{"compound": "ZrS2", "space_group": "Pca21", "system": "+0.75% uniaxial strain along [100]", "method": "GFN1-xTB (tight binding)", "hole mass (harmonic mean over directions) [m_e]": 0.786, "energy relative to the unstrained cell [meV/atom]": 0.317, "uniaxial stress, positive in tension [GPa]": 0.669}